Simulation summary

Calculations on Sb2STeSe (No. 10) with DFT-LDA yield an E_f of -0.24 eV atom⁻¹.
With DFT-LDA, we obtain for KHClI (No. 6) an average volume per atom of 30.3 Å^3/atom.
With GFN1-xTB (tight binding), we obtain for ordered Ga0.75Al0.25P (No. 160) an average volume per atom of 22.2 Å^3/atom.
With hybrid DFT (HSE06), we obtain for CoGa2Al6 (No. 189) (remark: doubtful: it includes the strain energy of another functional's geometry) an E_f of -0.12 eV atom⁻¹.
With DFT (PBEsol), we obtain for NaTlCdSe2 (C2/m) an average volume per atom of 27.6 Å^3/atom.
Calculations on TiNbRu2 (Fm-3m) with WC+SOC yield a mean carrier speed at the Fermi energy of 3.126 10⁵ m/s.
With Stillinger-Weber (force field), we obtain for Cd2ZnSe3 (No. 119) (under 3 GPa pressure) an average volume per atom of 24.7 Å^3/atom.
With DFT (r2SCAN), we obtain for K2SnH6 (No. 164) an average volume per atom of 14.3 Å^3/atom.
Calculations on GaAl4PSb4 (No. 160) (+1% equibiaxial strain in (0001)) with DFT (r2SCAN) yield an out-of-plane strain normal to (0001) of -0.484 %.
With DFT (PBEsol), we obtain for AgAl7 (No. 65) (remark: without LO-TO splitting) a highest phonon wavenumber at q = 0 (without LO–TO splitting) of 324 1/cm.
Calculations on Pb4Cd2Se5Te (P-3m1) (+0.75% biaxial strain in the (0001) plane) with DSH yield a calculated bandgap of 0.74 eV.
With hybrid DFT (HSE06), we obtain for LiScAgAl (No. 216) a lowest ω_opt(Γ) (< 0 if imaginary) of 181.2 1/cm.